{"formula": "(101) face of α-cristobalite (SiO₂) bearing 4.9 single silanols (≡Si–OH) per square nanometre", "case": "reaction Y-O-H* + Ti(OMe)4 → Y-O-Ti(OMe)3* + MeOH (next cycle's ligand exchange; following O-H* + YCp3 → O-Y(C5H5)2* + CpH and then O-Y(C5H5)2* + H2O → O-Y(C5H5)(OH)* + CpH and then O-Y(C5H5)(OH)* + H2O → O-Y(OH)2* + CpH; the grafted Y is bonded to three O and one OH of the surface), 1.63 nm² cell", "xc": "RPBE//r2SCAN+rVV10", "remark": "not checked against measurements; a surface group had already gained or lost an atom, unlike in the equation; the reference surface relaxed to a lower form; the starting fragment isn't quite the equation's", "adsorption energy before reaction (negative if bound) [eV]": -0.47, "reaction energy (from the separated reactants to the separated products) [eV]": -0.19, "reaction energy (from the separated reactants to the separated products, at the best site found) [eV]": -0.26, "reaction energy (from the separated reactants to the adsorbed products, before desorption) [eV]": -0.17, "desorption energy of the gaseous product [eV]": -0.02}
{"formula": "clean Ge(001)-2×1", "case": "reaction GeH3C4H9(g) → GeH2C4H9* + H* (dissociative adsorption) at neighbouring atoms of two dimers in one row (bare Ge and bare Ge), 2.56 nm² cell", "xc": "r2SCAN+rVV10", "remark": "not checked against measurements", "adsorption energy before reaction (negative if bound) [eV]": -0.71}
{"formula": "Si(100) 2×1 with both atoms of every dimer bearing one F", "case": "etch step (*Si)CF3 + F(g) → *Si• + CF4(g) (F• breaking the last C-Si back bond, from the C side; once the site has reacted with 2 F2; C in place of the reacting Si atom), 1.18 nm² cell", "xc": "HSE06-D3(BJ)//r2SCAN+rVV10", "remark": "not checked against measurements", "adsorption energy before reaction (negative if bound) [eV]": -0.01, "reaction energy (from the separated reactants to the separated products) [eV]": -3.38}
{"formula": "In-adatom-stabilized clean InN(000-1)-(2×2) surface", "case": "reaction AlCl3(g) → AlCl2* + Cl* (dissociative adsorption; AlCl2 goes to the N rest atom and Cl to the In adatom) at an adatom and the nearest rest atom (bare In and bare N), 1.30 nm² cell", "xc": "RPBE//r2SCAN+rVV10", "remark": "not checked against measurements", "adsorption energy before reaction (negative if bound) [eV]": -2.83, "reaction energy (from the separated reactants to the product) [eV]": -3.08}
{"formula": "otherwise clean InP(110)", "case": "reaction AsH3(g) + Cl* → AsH2* + HCl(g) (exchange with a surface group; the molecule's H atom bonds to the surface group's Cl atom, and the rest of the molecule stays on the surface) at a surface In atom, a neighbouring P bears H, 1.47 nm² cell", "xc": "ωB97M-V//r2SCAN+rVV10", "remark": "not checked against measurements", "adsorption energy before reaction (negative if bound) [eV]": -0.89, "reaction energy (from the separated reactants to the separated products) [eV]": 0.82, "reaction energy (from the separated reactants to the adsorbed products, before desorption) [eV]": 0.37, "desorption energy of the gaseous product [eV]": 0.45}
{"formula": "hydroxylated α-Al₂O₃(0001) surface bearing 15.3 bridging OH per nm²", "case": "reaction O-H* + BEt3 → O-BEt2* + C2H6 (first ligand exchange), 1.37 nm² cell", "xc": "HSE06-D3(BJ)//r2SCAN+rVV10", "remark": "not checked against measurements", "adsorption energy before reaction (negative if bound) [eV]": -0.84, "reaction energy (from the separated reactants to the separated products, at the best site found) [eV]": -1.36}
{"formula": "bare monoclinic ZrO2(-111)", "case": "ligand transfer O* + PCl3 → O-PCl2* + Cl*, which hands Cl to a top Zr atom (originally bonded to 6 O), 1.33 nm² cell", "xc": "r2SCAN+rVV10", "remark": "not checked against measurements", "adsorption energy before reaction (negative if bound) [eV]": -1.05}
{"formula": "clean GaAs (110) facet", "case": "reaction AsH3(g) → AsH2* + H* (dissociative adsorption; AsH2 goes to the Ga atom and H to the N atom) at two bonded surface atoms (bare Ga and bare N), 1.35 nm² cell", "xc": "RPBE//r2SCAN+rVV10", "remark": "not checked against measurements", "adsorption energy before reaction (negative if bound) [eV]": -0.08, "reaction energy (from the separated reactants to the product) [eV]": -1.20}